DFT results

Au2In2SeS3 (Cm) / WC / mean electron effective mass: 0.57 m_e
CdMnTe2 (Pmm2) / HISS (remark: not the ground state) / net magnetic moment: 1.2 μB/atom
MgScAu₂Si₂ (P-6m2, no. 187) / r2SCAN+D3(BJ)-ATM / density of states within about 0.2 eV of the Fermi level: 0.312 states/eV per atom
CoGe₂ (I4/mcm, no. 140) / r2SCAN / lattice constant a: 5.708 Å / lattice constant c: 5.035 Å / density: 8.268 g/cm³ / mean distance to the nearest neighbour: 2.488 Å; vs experimental value: CoGe2 (face-centered orthorhombic): density 7.5 g/cm³
SnZnO₂ (I4₁/amd, no. 141) / PBEsol / lowest optical phonon at the zone centre (negative if imaginary): -286.1 cm⁻¹
InAlO₃ (R3m, no. 160), (11-20) plane strained biaxially by -2.4% / SevenNet-0+D3(BJ) (machine-learned potential) / energy relative to the unstrained cell: 10.89 meV/atom / mean in-plane stress, positive in tension: -6.505 GPa
Ru3IrNi2 (P3m1) / r2SCAN / lowest optical phonon at the zone centre (negative if imaginary): 76.16 cm⁻¹
Sc₃InY₂N₆ (P3m1, no. 156) / BLYP (remark: doubtful: it includes the strain energy of another functional's geometry) / formation energy: -1.7 eV/atom